First-principles data

Crystal, Symmetry, System, Method, Result
Cu2InAlO4, "Pmma, #51", "Mg replacing Cu (Mg_Cu) (site 1 of 2), 1 in 8", r²SCAN, lattice constant a 11.47 Å; lattice constant b 3.061 Å; lattice constant c 5.432 Å; mean distance from the doped site to its 2 nearest neighbours 1.919 Å; change in volume per atom 1.069 %
CdBiAsO5, "P-1, #2", -, r²SCAN, lattice constant a 5.491 Å; lattice constant b 6.993 Å; lattice constant c 7.045 Å; density 6.778 g/cm³; mean distance to the nearest neighbour 1.874 Å; mean distance from Bi to its 5 nearest neighbours 2.297 Å
Sc2SbTe, P4/mmm, "S substituting for Te, 1 in 8", r²SCAN, lattice constant a 4.135 Å; lattice constant c 5.844 Å; mean distance from the doped site to its 6 nearest neighbours 2.623 Å; change in volume per atom -1.692 %
La2Cu2O5, Pbam, "Cd substituting for Cu, 1 in 8", r²SCAN, lattice constant a 5.598 Å; lattice constant b 10.45 Å; lattice constant c 3.895 Å; mean distance from the doped site to its 4 nearest neighbours 2.158 Å; change in volume per atom 2.341 %
SbBO3, "P-1, #2", -, rVV10, lattice constant a 4.632 Å; lattice constant b 4.877 Å; lattice constant c 6.517 Å; density 4.311 g/cm³; mean distance to the nearest neighbour 1.517 Å; mean spacing of the layers 6.164 Å
scheelite-type CaMoO4, -, "W replacing Mo (W_Mo), 1 in 8", r²SCAN, lattice constant a 5.229 Å; lattice constant c 11.38 Å; mean distance from the doped site to its 4 nearest neighbours 1.788 Å; change in volume per atom 0.048 %
Pt2Si, "I4/mmm, #139", "Ag replacing Si (Ag_Si), 1 in 8", r²SCAN, lattice constant a 4.056 Å; lattice constant c 5.736 Å; mean distance from the doped site to its 8 nearest neighbours 2.624 Å; change in volume per atom 1.850 %
TaNbSe8, "P422, #89", "S replacing Se (S_Se), 12.5% S", r²SCAN, lattice constant a 5.911 Å; lattice constant c 6.414 Å; mean distance from the doped site to its 3 nearest neighbours 2.515 Å; change in volume per atom -2.206 %